Within HSE06 on r²SCAN geometries, an O atom (bonded to 3 In and 1 Ga at 1.95 to 2.48 Å) in amorphous In-Ga-Zn-O (In:Ga:Zn = 2:2:1) (defect-free, quenched sample 7) (remark: such values missed their lab check; a learned potential made the glass) is found to have a ¹⁷O NMR quadrupolar coupling parameter C_Q of 3.57 MHz.
Within transition-state theory on HSE06-D3(BJ)//r²SCAN+rVV10, acetic acid adsorbed on a-HfO2 (6.7 OH/nm²) (1.19 nm² cell, gas at 10 Pa) (remark: not checked against measurements; one patch of a glass that a learned potential made) is found to have a lg θ_eq for molecular adsorption at 250 °C, with no reactions considered of -1.2.
Within r²SCAN+rVV10, a free-standing (-111) film of 6 cation layers cut from monoclinic (P21/c) Hf0.5Zr0.5O2 (Hf and Zr in alternate planes, bare, doped with 2 N for O and 1 O vacancy per 44 Å² cell, dopants in the outermost cation layer) (remark: not checked against measurements) is found to have a mean number of cations bound to N of 4, an average length of the bonds formed by nitrogen of 2.125 Å, a ⟨q_Bader⟩ of N of -1.67 e, a smallest nitrogen–nitrogen spacing of 3.69 Å, a nearest oxygen vacancy–nitrogen distance of 3.04 Å and a mean per-bond change in bond vector at large distances from the dopants of 0.01 Å.
Within r²SCAN+rVV10//rev-vdW-DF2, an adlayer of CHC on Rh(111) (1.01 nm² cell) (remark: the surface itself rearranges; the slab's lower magnetic state isn't used) is found to have an E_f per adsorbate at 4.0 nm⁻² (average, referenced to CH4(g) and H2(g)) of 2.68 eV, an E_f per adsorbate at 5.0 nm⁻² (average, referenced to CH4(g) and H2(g)) of 2.81 eV, an E_f per adsorbate at 6.0 nm⁻² (average, referenced to CH4(g) and H2(g)) of 2.89 eV, an E_f per adsorbate at 7.0 nm⁻² (average, referenced to CH4(g) and H2(g)) of 3.03 eV, an E_f per adsorbate at 7.9 nm⁻² (average, referenced to CH4(g) and H2(g)) of 3.27 eV and an E_f per adsorbate at 8.9 nm⁻² (average, referenced to CH4(g) and H2(g)) of 3.44 eV.
Within r²SCAN+rVV10//rev-vdW-DF2, CH3C(CH2)(CH3)N adsorbed on Si-terminated tetragonal WSi2(112) (remark: the same calculation in rev-vdW-DF2 missed its lab check) is found to have an energy of formation from CH4(g), NH3(g) and H2(g) of 2.11 eV.
Within r²SCAN on HSE06 geometries, interstitial F next to interstitial O in diamond cubic Si in Fd-3m (charge 0, spin 1/2, about Cs symmetry, nucleus: Si with 4 Si at 2.31 to 2.36 Å, 2.31 Å from the atom with the most spin, mean of 2 alike) (remark: this charge is never the stable one) is found to have a Voronoi spin population of the atom of 0.023 electrons.
Within ωB97M-V//ωB97X-D3(BJ), the gas-phase dissociation VO(OiPr)⁻ → VO⁻ + OiPr (remark: not checked against measurements) is found to have a dissociation energy at 0 K of 4.21 eV.
Within rev-vdW-DF2//r²SCAN+rVV10, pentakis(dimethylamido)tantalum adsorbed on amorphous SiO2 with a methylated surface, used as a model of SiOCH, having 2.8 Si-CH3 and 1.4 OH per square nanometer (1.45 nm² cell) (remark: not checked against measurements; one patch of a glass that a learned potential made; the slab may have a lower form) is found to have an E_ads of the molecule (negative = bound) of -0.87 eV.
Within r²SCAN with HSE06 band edges + a hydrogenic model with r²SCAN's band mass, a K_{i} center in inverse spinel zinc orthostannate in No. 91 (in the growth that favours it most, with chemical potentials relative to the elements of -1.5 eV for K) (remark: a lower state may be missing; not checked against measurements) is found to have an E_form at the VBM (q = 0) of 4.04 eV.
Within r²SCAN-D4//ωB97X-D3(BJ), the product adduct in the gas-phase ligand-exchange reaction of WCl6 with Al(C2H5)3 to give W(C2H5)Cl5 and Al(C2H5)2Cl (singlet) (remark: not checked against measurements) is found to have an enthalpy relative to the separated reactants at 298 K of -121.2 kJ mol⁻¹.
CH3C(CH2)CH2(ads) on W(110) was studied in rev-vdW-DF2, where its shortest C-W distance (adsorbate C, surface W) equals 2.17 Å, its shortest H-W distance (adsorbate H, surface W) equals 2.08 Å, its length of the longest C-H bond within the adsorbed species equals 1.16 Å and its max. C-C bond length (adsorbate) equals 1.50 Å.
Within ωB97M-V//ωB97X-D3(BJ), the gas-phase dissociative electron attachment e⁻ + Ru(allyl)Br(CO)2 → Ru(allyl)(CO)2 + Br⁻ (remark: not checked against measurements) is found to have a thermochemical reaction threshold ΔE(0 K) of -0.71 eV.
An added F atom (bonded to 1 Si at 1.66 Å; 0.9 Å into the Si from the interface) at a regular Si-Si bond with added F (charge +1; 1.2 Å into the Si from the interface) in a stack of nitrided SiO2/Si(001) was studied in HSE06 ΔSCF (remark: atoms' shifts narrowly missed their lab check; one small model of the interface), where its F 1s core-electron binding energy (CEBE) from the Si VBM, anchored to one measured line equals 686.23 eV.
Within PBEsol + Boltzmann transport with a constant mean free path, Lu3TlC in No. 221 (r2SCAN structure) (remark: the same calculation in r2SCAN missed its lab check; its Fermi surface is small, so slight doping could change this greatly) is found to have a single-band carrier concentration at 295 K from the absolute value of the mean R_H of 0.0397 ×10²² cm⁻³ and a μ_H(295 K) per nm of mean free path of 7.31 cm² V⁻¹ s⁻¹.
The etch step CH2F2(g) → CH2F (on 1 O and 1 Zn) + F (on 1 Zn) (CH2F2 breaking its C-F bond) on clean (10-10) face of ZnO in the wurtzite structure (1.34 nm² cell) was studied in transition-state theory on rev-vdW-DF2//r²SCAN+rVV10 (remark: not checked against measurements), where its log10 of the reaction rate per free site in s⁻¹ from the gas phase at 1 Torr and 25 °C equals -12.9, its log10 of the reaction rate per free site in s⁻¹ from the gas phase at 1 Torr and 250 °C equals -6.5, its log10 of the reaction rate per free site in s⁻¹ from the gas phase at 1 Torr and 600 °C equals -2.9, its log10 of the rate constant in s⁻¹ for reaction from the adsorbed state at 25 °C equals -9.6, its log10 of the rate constant in s⁻¹ for reaction from the adsorbed state at 250 °C equals 0.1 and its log10 of the rate constant in s⁻¹ for reaction from the adsorbed state at 600 °C equals 5.2.
Within r²SCAN+rVV10, the reaction Si-F + H2O → Si-OH + HF of one molecule with one Si-F bond in FSG (SiOF) with 7 at.% F (modeled as Si36F8O68) (at one 1.58 Å bond picked as typical, with the attacked Si bonded to F at 1.58, O at 1.60, O at 1.61 and O at 1.61 Å, and the leaving F to 1 Si, at the transition state) (remark: the glass is a bond-switching model) is found to have an attacked-Si Bader charge of 3.27 e, a Bader charge q(F) of the leaving atom of -0.80 e, a Bader charge on the O atom of the molecule of -1.39 e and a transferred-H Bader charge of 0.69 e.